Task: estimate the r2SCAN-D4//ωB97X-D3(BJ) result for the gas-phase dissociative electron attachment e⁻ + Ta(NtBu)(NEtMe) → Ta(NtBu)⁻ + NEtMe (remark: not checked against measurements).
Answer: 0 K thermochemical threshold energy 3.12 eV

Q: What does r2SCAN-D4//ωB97X-D3(BJ) give for the gas-phase dissociative electron attachment e⁻ + CHF2CH2 → CH2=CF2 + H⁻ (parent molecule: 2,2-difluoroethyl radical) (remark: not checked against measurements)?
A: The 0 K thermochemical threshold energy is 0.96 eV.

Task: estimate the PBE0-D3(BJ)//ωB97X-D3(BJ) result for the gas-phase dissociative electron attachment e⁻ + Ru(allyl)I(CO)3 → Ru(allyl)I(CO)2⁻ + CO (remark: not checked against measurements).
Answer: 0 K thermochemical threshold energy -0.56 eV

Task: estimate the B2GP-PLYP-D3(BJ)//ωB97X-D3(BJ) result for the gas-phase dissociative electron attachment e⁻ + tBuF → CH3CFCH3 + CH3⁻ (parent molecule: tert-butyl fluoride) (remark: not checked against measurements).
Answer: 0 K thermochemical threshold energy 3.75 eV

Q: What does r2SCAN-D4//ωB97X-D3(BJ) give for dissociative electron ionisation of an isolated CF3CH2OCF2CHF2 molecule giving neutral CHF2CF2OCHCF3, H⁺ and 2 outgoing electrons (parent molecule: 1,1,2,2-tetrafluoroethyl 2,2,2-trifluoroethyl ether)?
A: The 0 K thermochemical threshold energy is 17.61 eV.

Task: estimate the B2GP-PLYP-D3(BJ)//ωB97X-D3(BJ) result for dissociative electron capture by gaseous AsO2H to give AsO2 + H⁻ (remark: not checked against measurements).
Answer: 0 K thermochemical threshold energy 1.88 eV

Task: estimate the r2SCAN-D4//ωB97X-D3(BJ) result for the gas-phase dissociative ionization e⁻ + GaMe2(OSiMe3) → GaMe(OSiMe3) + CH3⁺ + 2 e⁻ (remark: not checked against measurements).
Answer: 0 K thermochemical threshold energy 13.06 eV

Task: estimate the r2SCAN-D4//ωB97X-D3(BJ) result for the gas-phase dissociative ionization e⁻ + Nb(NtBu)H3 → NbH3 + NtBu⁺ (rearranged) + 2 e⁻ (remark: not checked against measurements; the double hybrid and the other functionals disagree; a structure keeps a stray imaginary mode).
Answer: 0 K thermochemical threshold energy 11.75 eV